Simulation summary

Formula; Symmetry; System; Method; ΔHf (EF = E_VBM + Eg/2) [eV]
4H-SiC; #186; substitutional Na impurity at the C site, site 2b at 1/3 2/3 0.44, in the growth that favours it most; r²SCAN with HSE06 band edges; 8.44